First-principles data

We ran r2SCAN on a Si dangling bond (backed by three C) near the interface of SiO2 on the polar faces of 4H-SiC (0.8 Å into the 4H-SiC from interface 1, the Si face, (0001), of 4H-SiC against SiO2, total charge 0, reaction: among the atoms of Si-H + H2S, a step that breaks Si-H and S-H and forms Si-H, Si-S and O-H) (remark: one path at one site in one model; a more direct path may be much lower; not checked against measurements) and found that its E(TS) w.r.t. isolated passivated site (q = 0) + gas-phase H2S is 2.14 eV.